Simulation summary

At the HSE06 on r2SCAN geometries level, an O atom (bonded to 2 In and 2 Zn; to 2 In and 1 Zn without the defect; 3.17 Å from the defect) at interstitial H (charge +1; as a hydroxyl; nearest metals In at 2.6 Å, Zn at 2.7 Å, Zn at 2.7 Å, Zn at 2.7 Å and Ga at 3.3 Å) in amorphous InGaZnO4 of low density (5.24 g/cm³) (remark: such values missed their lab check; a learned potential made the glass) shows an oxygen-17 quadrupolar coupling C_Q of -2.85 MHz.